First-principles data

Compound; Case; Method; Remark; Solution energy (taking up corundum and H2O and giving off monoclinic ZrO2) [eV per Al]; Magnitude of the change on doping in the vacuum-level step [eV]
substrate-free ZrO2 film 6 cation layers thick, cut parallel to the (001) plane of the monoclinic P21/c crystal; dopants in the middle layers: 1 Al for Zr and 1 interstitial H in a bare 2×1 cell of 54 Å²; LDA on r2SCAN+rVV10 geometries; not checked against measurements; 0.705; 0.06